Computed values

Within HSE06 hybrid DFT, a Mn substitutional on Ti in LiNbO3-type MgTiO3 [R3c] (x_Mn = 25%) is found to have a calculated widest band gap in the vicinity of the Fermi level of 3.954 eV, a calculated occupied-unoccupied gap of 3.954 eV, a net spin magnetisation per cell of 3 μ_B and a largest single-site spin moment (m_max) of 2.696 μ_B. In experiments on undoped MgTiO3 (geikielite, R-3), the band gap is 3.7 eV.
Within vdW-DF-cx, a S substitutional on Te (site 2 of 2) in RbScTe2 [R3m] (1 in every 14 substituted) is found to have a calculated widest band gap in the vicinity of the Fermi level of 0.953 eV and a calculated occupied-unoccupied gap of 0.953 eV.